DFT results

Within HSE06@PBE, YGaAlN3 in P21 is found to have a theoretical lowest direct bandgap of 3.861 eV.
A (010) thin film of MgO3Zn2 (about 15 Å thick ({110} on the underlying cubic axes), with Cd for the outermost Zn) was studied in HSE, where its theoretical lowest direct bandgap equals 2.305 eV.
MgO12Sn2Zn9 in P31m was studied in MACE-MPA-0 (machine-learned potential), where its highest Γ-point phonon frequency of the simulation cell equals 518.1 cm^-1.
Within PBE+D3(BJ), a neutral zirconium-on-selenium antisite (site 2 of 3) in HfSSe3Zr in P3m1 (24-atom cell) is found to have a mean outward displacement of first-shell atoms from the defect site of -0.043 Å and a largest displacement of a host atom of 0.134 Å.